First-principles data

hybrid DFT (HSE06) gives triclinic molybdenum trioxide (MoO3) (space group P-1) a calculated VBM–CBM gap of 2.91 eV. When MoO3 (α) is measured, the band gap is 3.0 eV (approximate, reported values vary from 2.7 to 3.2 eV).
DFT (r2SCAN) predicts that monoclinic Ag2Cl6CuNa2 (space group C2/m) has a density-of-states mass of conduction electrons of 7.3 m_0, an effective density of states for electrons at T = 300 K of 5e+20 cm⁻³, a ΔE to next CB (same spin) of 2.80 eV, an effective mass of holes of 2.3 m_0, a density-of-states mass md* for holes of 4.2 m_0 and an effective DOS Nv (T = 300 K) of 2.2e+20 cm⁻³.
r2SCAN+rVV10 predicts that gibbsite Al(OH)3 (space group P21/c) has a B0 of 64 GPa. When Al(OH)3 (phase not stated) is measured, the bulk modulus is 49 GPa.
r2SCAN+rVV10 gives Pt2Bi3Sb (space group P21) a C44 of 32.5 GPa, a C55 of 33.1 GPa, a C66 of 33.6 GPa, a C15 of -1.2 GPa, a C25 of 1.1 GPa and a C35 of -2.0 GPa.
r2SCAN+U gives orthorhombic lithium manganese silicate (Li2MnSiO4) (space group Pmn21) a C44 of 37.3 GPa, a C55 of 50.8 GPa and a C66 of 50.2 GPa.
DFT (r2SCAN) gives tetragonal AuPt4Si3Y2 (space group P-4m2) a N(EF) with SOC of 0.58 per eV per atom.
DFT (r2SCAN) predicts that monoclinic Cu2STe2Zr (space group C2/m) has an electron effective mass m* of 0.89 m_0.
DFT (r2SCAN) gives orthorhombic Al6Ga5La3 (space group Pmmn) a La-5d N(EF) per eV per La atom of 0.41, a La-4f N(EF) per eV per La atom of 0.11, a Ga-4s N(EF) per eV per Ga atom of 0.040, a Ga-4p N(EF) per eV per Ga atom of 0.24 and an Al-3p N(EF) per eV per Al atom of 0.14.
DFT (r2SCAN) gives orthorhombic Cu3FeHf4 (space group Pmmm) a B0 of 137 GPa.
DFT (r2SCAN) gives orthorhombic Al2Ga3Zn2 (space group Immm) a mean Zn Bader volume of 17.0 Å^3, a mean Ga Bader volume of 20.1 Å^3 and a mean Al Bader volume of 13.1 Å^3.
DFT (r2SCAN) predicts that tetragonal GeSTh (space group I4/mmm) has a Vzz at the Th nucleus of 1.23 ×10²¹ V/m², a thorium electric field gradient (EFG) asymmetry parameter of 0.00, a magnitude of CQ(Th) of 92.6 MHz, a maximum thorium nuclear quadrupole resonance (NQR) frequency of 27.8 MHz, a Vzz at the Ge nucleus of -19.6 ×10²¹ V/m² and a germanium electric field gradient (EFG) asymmetry parameter of 0.54.
r2SCAN+U predicts that orthorhombic FeNiO5P (space group Pnma) has a conduction-band effective mass along b of 5.8 m_0.